Within LAK on r2SCAN geometries, an O atom (bonded to 1 Ga and 2 Zn; 2.81 Å from the defect) at an O vacancy holding one H (charge +1; as H on metal; the missing O was bonded to 2 Ga and 1 Zn; nearest metals Ga at 1.9 Å, Zn at 2.7 Å, Ga at 3.1 Å, Zn at 3.2 Å and Ga at 3.3 Å) in a-InGaZnO4 (low density, 5.24 g/cc) (remark: such values missed their lab check; a learned potential made the glass) is found to have a ¹⁷O quadrupole coupling constant (C_Q) of 4.43 MHz.